{"formula": "triclinic Mn₂FeMoO₆", "sg": "#1", "xc": "r²SCAN+U shifted to the HSE06 gap", "long-wavelength refractive index": 2.58, "electronic part of the relative permittivity (εel)": 6.66, "real refractive index (589 nm)": 2.75, "Δn(λ → ∞)": 0.143, "Δn(589 nm)": 0.551, "threshold energy for direct absorption of 1 per micrometer [eV]": 1.29}
{"formula": "tetragonal Cr₂FeB₂", "sg": "#127", "xc": "r2SCAN", "formation enthalpy [eV per atom]": -0.31}
{"formula": "monoclinic YAuSe₂", "sg": "#7", "xc": "r2SCAN", "average Bader volume per Y atom [Å^3]": 15.3, "average Bader volume per Au atom [Å^3]": 22.8, "average Bader volume per Se atom [Å^3]": 28.2}
{"formula": "tetragonal WMo₈", "sg": "#139", "xc": "r2SCAN", "elastic modulus c11 [GPa]": 502, "elastic modulus c12 [GPa]": 167, "elastic modulus c13 [GPa]": 167, "elastic modulus c33 [GPa]": 501, "elastic modulus c44 [GPa]": 110, "elastic modulus c66 [GPa]": 111}
{"formula": "monoclinic NaTlPb₂Cl₈", "sg": "#10", "xc": "r²SCAN+rVV10", "atomic volume [Å³/atom]": 28.9}
{"formula": "tetragonal Au₄Zn₃", "sg": "#139", "xc": "r2SCAN", "optical absorption per unit volume of a small spherical particle in water between 400 and 700 nm [μm²/μm³]": 23, "optical absorption per unit volume of a small spherical particle in water between 700 and 1350 nm [μm²/μm³]": 1.6}
{"formula": "monoclinic Rb₂PaOs₃O₁₂", "sg": "#5", "xc": "r2SCAN", "Rb 4p electron count per atom (filled states)": 6.0, "band center ε_4p − EF of occupied Rb states [eV]": -10.67, "Pa 6d electron count per atom (filled states)": 1.6, "band center ε_6d − EF of occupied Pa states [eV]": -4.48, "Pa 5f electron count per atom (filled states)": 1.5, "band center ε_5f − EF of occupied Pa states [eV]": -2.88}
{"formula": "Li2MgIn", "sg": "Fm-3m", "xc": "r2SCAN", "density of states at the Fermi level [per eV per atom]": 0.29}
{"formula": "orthorhombic Mg₂PaPuO₈", "sg": "#65", "xc": "r2SCAN", "Pu 5f electron count per atom (filled states)": 4.7, "Pu 5f-band center vs. VBM (occupied states) [eV]": -2.39, "O 2p electron count per atom (filled states)": 4.7, "O 2p-band center vs. VBM (occupied states) [eV]": -2.70}
{"formula": "Ba2SrPt4Sn3", "sg": "P-4m2", "xc": "r2SCAN", "spectral width of the hyperbolic regime [eV]": 0.00, "average imaginary part of the interband relative permittivity (800–2500 nm)": 30}
{"formula": "cubic MgZrRh₂", "sg": "#225", "xc": "r2SCAN", "color coordinate L*": 72, "redness (a*)": -9, "b*": -1, "CIE 1976 a,b chroma": 9}
{"formula": "Ag5Al", "sg": "Cm", "xc": "r2SCAN", "optical absorption per unit volume of a small spherical particle in water between 400 and 700 nm [μm²/μm³]": 22, "optical absorption per unit volume of a small spherical particle in water between 700 and 1350 nm [μm²/μm³]": 2.1}